According to HSE06 hybrid DFT, silver aluminium selenide (AgAlSe2) (space group P3m1, trigonal) has a lattice constant a of 3.722 Å, a lattice constant c of 7.146 Å, a density of 5.670 g/cm³, a mean distance to the nearest neighbour of 2.550 Å, a shortest distance from Al to its first shell of neighbours of 2.517 Å and a longest distance from Al to its first shell of neighbours of 2.612 Å. Experiment gives AgAlSe2 (chalcopyrite, I-42d) a density of 5.07 g/cm³ (X-ray).
At the r2SCAN meta-GGA level, ordered In0.2Al0.8Sb (space group I-4m2, tetragonal) (biaxially strained by -2.4% in the (001) plane) shows a lattice constant a of 4.315 Å, a lattice constant c of 31.96 Å, a density of 4.642 g/cm³, a mean distance to the nearest neighbour of 2.671 Å, a shortest distance from Sb to its first shell of neighbours of 2.652 Å and a longest distance from Sb to its first shell of neighbours of 2.785 Å.
According to r2SCAN meta-GGA, AgPtY2 (space group P4/mmm, tetragonal) has a lattice constant a of 3.550 Å, a lattice constant c of 7.112 Å, a density of 8.906 g/cm³ and a mean distance to the nearest neighbour of 3.049 Å.
According to r2SCAN meta-GGA, antiperovskite Sr3SnO (space group Pm-3m) has a lattice constant a of 5.147 Å, a density of 4.842 g/cm³ and a mean distance to the nearest neighbour of 2.787 Å. In experiments on it, a = 5.12 Å (perovskite type, X-ray diffraction) and the density is 4.78 g/cm³ (perovskite type).
According to r2SCAN meta-GGA, PdV5 (space group Cmmm, orthorhombic) (uniaxial [001] strain of -2.25%) has a lattice constant a of 4.406 Å, a lattice constant b of 12.37 Å, a lattice constant c of 2.933 Å, a density of 7.503 g/cm³, a mean distance to the nearest neighbour of 2.490 Å and a shortest distance from V to its first shell of neighbours of 2.449 Å.
According to DFT (PBEsol), hexagonal Na3P (space group P63/mmc) has a lattice constant a of 4.928 Å, a lattice constant c of 8.779 Å, a density of 1.798 g/cm³ and a mean distance to the nearest neighbour of 2.870 Å. Experiment gives Na3P (P63/mmc) a = 4.99, c = 8.814 Å (Na3As type) and a density of 1.75 g/cm³ (X-ray density).
According to HSE06 hybrid DFT, ZnCdSSe (space group P3m1, trigonal) (biaxially strained by -0.8% in the (0001) plane) has a lattice constant a of 4.060 Å, a lattice constant c of 20.24 Å, a density of 4.979 g/cm³, a mean distance to the nearest neighbour of 2.447 Å, a shortest distance from Cd to its first shell of neighbours of 2.519 Å and a longest distance from Cd to its first shell of neighbours of 2.652 Å.
According to HSE06 hybrid DFT, Cs4SiGeS6 (space group Cm) has a lattice constant a of 14.04 Å, a lattice constant b of 7.253 Å, a lattice constant c of 10.19 Å, a density of 3.260 g/cm³, a mean distance to the nearest neighbour of 2.597 Å and a β of the conventional cell of 125.9 °.